DFT results

hydrogen interstitial near the interface between orthorhombic Hf$_{0.5}$Zr$_{0.5}$O$_2$(100) and amorphous SiO$_2$, 2.7 Å into the amorphous SiO2 from interface 2, bonded to 1 O at charge +1, bonded to 1 Si + 1 Zr at charge -1 by HISS (remark: one site in one model; a metastable level in HSE06; its depth differs with its charge; the same calculation in HSE06 missed its lab check) → trap energy above the o-Hf$_{0.5}$Zr$_{0.5}$O$_2$ valence band maximum, 0/-1 transition 3.02 eV